Computed values

CuZn2GaTe4 (I-42m), window: 150 450
functional: hybrid DFT (HSE06)
wavenumber of the most intense Raman band in the 150–450 cm⁻¹ region at the HSE06 level: 154 cm⁻¹
Raman scattering efficiency of the strongest peak in the 150–450 cm⁻¹ range (HSE06): 627.5 10⁻⁹ per cm and steradian
HSE06 Raman efficiency summed over all non-longitudinal modes between 150 and 450 cm⁻¹: 993.9 10⁻⁹ per cm and steradian
Raman area ratio A_peak/A_total (strongest peak within 150–450 cm⁻¹ over full spectrum, HSE06): 12 %
ω_max(Γ) in HSE06 without LO-TO splitting: 203 cm⁻¹